| compound | symmetry | case | method | remark | result | observed |
|---|---|---|---|---|---|---|
| hafnium zirconate (HfZrO4) | I41/a, no. 88 | - | PBEsol | - | calculated band gap Eg 4.18 eV | - |
| TaNb | Cmmm, no. 65 | (010) facet, 9.3 Å thick layer | PBEsol | - | surface formation energy 2.43 J/m2 | - |
| A15 triniobium germanide | Pm-3n, no. 223 | Ga_{Ge} center, Ga doping level: 12.5% | r2SCAN | - | lattice parameter along the a axis 5.146 Å; ⟨d⟩ from the doped site to its 12 NNs 2.894 Å; relative change in volume per atom 0.087 % | - |
| CaMgS2 | R-3m, no. 166 | (11-20) facet, 5.7 Å thick layer | PBEsol | - | surface formation energy 1.02 J/m2 | - |
| α-stannous oxide | - | 2D sheet, thickness of 2 layers | PBE+D3 | - | E_vac − E_CBM 3.28 eV | SnO (P4/nmm): electron affinity 3.8 eV (printed film about 4 nm thick, UPS) |
| Sr2PdO3 | Immm, no. 71 | neutral v_{O} center (next to 2 Pd), simulation box of 30 atoms | r2SCAN | - | largest displacement magnitude among host-lattice atoms 0.277 Å | - |
| RbZn4As3 | P4/mmm, no. 123 | O_{As} center (8-fold site), 1 in every 12 substituted | PBEsol | doubtful | substitution energy -1.08 eV | - |
| AuAgAl | R3m | (11-20) surface, 7.4 Å film | MACE-MPA-0 (machine-learned potential) | - | surface formation energy 0.85 J/m2 | - |
| SnGe3I8 | R-3m | - | rVV10 | - | calculated band gap Eg 1.67 eV | - |
| In4GaAs2Sb3 | Cm, no. 8 | neutral v_{In} center (next to 1 As and 3 Sb), simulation box of 30 atoms | r2SCAN | doubtful: the moment doesn't fit the electron count, so bands are partly filled on this k-mesh | total spin moment per cell 0.583 Bohr magnetons; maximum site-projected spin moment 0.116 Bohr magnetons | - |
| Sn2S3Se | Pm, no. 6 | 2D sheet, 1 layer thick | PBE+D3 | doubtful | VBM depth below vacuum 6.42 eV | - |
| BiSbTe3 | - | neutral Bi-on-Sb antisite in a sheet, 20-atom cell | HSE06@PBE | - | VBM depth below vacuum 5.30 eV | - |
| HfZrTi2O8 | Cmm2, no. 35 | - | LDA | - | lattice parameter along the a axis 6.605 Å; b-axis lattice constant 6.619 Å; unit cell dimension c 6.137 Å | - |
| TaWMoN3 | R3, no. 146 | neutral Ta_{Mo} center, 24-atom supercell, elemental reference states | revTPSS | doubtful: it includes the strain energy of another functional's geometry | formation energy E_f -1.76 eV | - |
| Mg3Cd3SeTe5 | P3m1, no. 156 | Sb_{Mg} center (site 2 of 3), 1 in every 9 substituted | HSEsol | doubtful | calculated widest band gap in the vicinity of the Fermi level 1.316 eV | - |
| C54 titanium disilicide | - | - | AM05 | - | DOS within ~0.4 eV of EF 0.354 states/eV per atom | - |
| In4Se3S | P3m1 | neutral S vacancy, 32-atom cell | PBE+D3(BJ) | - | mean radial shift ⟨Δr⟩ of the defect's first neighbours (negative if inward) -0.260 Å; largest displacement magnitude among host-lattice atoms 0.261 Å | - |
| face-centered cubic gold | - | - | r2SCAN | doubtful: the k-mesh, or the interpolation on it, may be too coarse | DOS within ~0.4 eV of EF 0.331 states/eV per atom | - |
| CSi3 | R-3m, no. 166 | P_{C} center, 1 in every 8 substituted | rSCAN | - | DOS within ~0.4 eV of EF 0.143 states/eV per atom | - |
| MgCdZnO3 | P3m1, no. 156 | (11-20) facet, 10.0 Å thick layer | PBE | - | VBM depth below vacuum 5.62 eV | - |
| TiGeSi | C2/c, no. 15 | (001) facet, 8.6 Å thick layer | PBE | - | DOS within ~0.2 eV of EF 0.860 states/eV per atom | - |
| BaGa5 | P6/mmm, no. 191 | - | LDA | - | heat of formation -0.34 eV atom⁻¹ | - |
| rock salt barium monotelluride | Fm-3m, no. 225 | neutral C_{i} center, simulation box of 32 atoms | PBE | - | largest displacement magnitude among host-lattice atoms 0.427 Å | - |
| Cd2HgTe3 | I-4m2, no. 119 | neutral v_{Te} center (next to 2 Cd and 2 Hg), 30-atom supercell, elemental reference states | PET-OMAD-S (machine-learned potential) | - | formation energy E_f 1.79 eV | - |
| PbSnSSe | R3m, no. 160 | (11-20) facet, 8.5 Å thick layer | PBE | - | VBM depth below vacuum 4.53 eV | - |
| YScAlN3 | P2/m, no. 10 | - | MACE-MPA-0 (machine-learned potential) | - | heat of formation -1.49 eV atom⁻¹ | - |
| Mn4Cu | R-3m, no. 166 | (10-11) facet, 8.5 Å thick layer | PBEsol | doubtful | avg. NN distance rNN 2.258 Å; geometric slab thickness excluding atomic radii 7.503 Å; shortest nearest-neighbor distance 2.119 Å | - |
| hcp Mg | P63/mmc | Ag substituting for Mg, 4.17% Ag | PBEsol | - | lattice parameter along the a axis 3.152 Å; unit cell dimension c 5.106 Å; ⟨d⟩ from the doped site to its 12 NNs 3.086 Å; relative change in volume per atom -2.388 % | - |
| wurtzite magnesium telluride | - | neutral Mg_{i} center, simulation box of 36 atoms | HSE06 | - | calculated widest band gap in the vicinity of the Fermi level 1.921 eV; calculated energy gap between occupied and unoccupied states 0.541 eV | undoped MgTe (β, wurtzite, P63mc): band gap 3.49 eV (direct) |
| Ga4P2AsSb | R3m | (11-20) surface, 8.0 Å film | r2SCAN | doubtful: it includes the strain energy of another functional's geometry | surface formation energy 0.62 J/m2 | - |
| NaAgLi2S2 | P-4m2, no. 115 | - | PET-OMAD-S (machine-learned potential) | - | Debye temperature from elastic constants 262.3 K | - |
| BaMgC2O6 | R-3m | (11-20) surface, 5.0 Å film | PBEsol | - | E_vac − E_CBM 2.46 eV | - |